Calculated properties

rev-vdW-DF2 with spin-orbit coupling run on 4-layer stack of BN in Ab Ca Ac Ca stacking, site order: bottom to top, uppercase = anion (remark: not checked against measurements) finished: valence band edge E_v relative to the upper vacuum level (at fractional position 0.93 along the line from Γ to K) = -6.035 eV, share of the VBM partial charge density in layer 1 from the bottom = 1 %, share of the VBM partial charge density in layer 2 from the bottom = 20 %, share of the VBM partial charge density in layer 3 from the bottom = 44 %, share of the VBM partial charge density in layer 4 from the bottom = 35 %, CBM at M vs. vacuum (top surface) = -1.765 eV
rev-vdW-DF2 with spin-orbit coupling run on WSe2 (4 layers, AbA/BaB/AcA/CaC polytype), site order: bottom to top, uppercase = anion (remark: not checked against measurements) finished: Γ-point valence band edge referenced to the upper vacuum level = -5.073 eV, share of the VBM partial charge density in layer 1 from the bottom = 6 %, share of the VBM partial charge density in layer 2 from the bottom = 32 %, share of the VBM partial charge density in layer 3 from the bottom = 48 %, share of the VBM partial charge density in layer 4 from the bottom = 15 %, energy of the conduction band bottom at 0.56 of the Γ-to-K line with the top-side vacuum level set to zero = -4.119 eV
r2SCAN+rVV10 run on 3-layer stack of H-MoTe2 in AbA CaC AcA stacking, site order: bottom to top, uppercase = anion (remark: not checked against measurements) finished: Γ-point valence band edge referenced to the upper vacuum level = -5.002 eV, share of the VBM partial charge density in layer 1 from the bottom = 23 %, share of the VBM partial charge density in layer 2 from the bottom = 58 %, share of the VBM partial charge density in layer 3 from the bottom = 19 %, energy of the conduction band bottom at 0.60 of the Γ-to-K line with the top-side vacuum level set to zero = -3.945 eV, layer-resolved CBM weight (layer 1, numbered bottom to top) = 15 %